DFT results

Compound  Theory  Highest stable charge [e]  Lowest stable charge [e]
N_Se point defect in 1L Janus MoSSe (2H), free-standing  dielectric-dependent range-separated hybrid r2SCAN  1  -1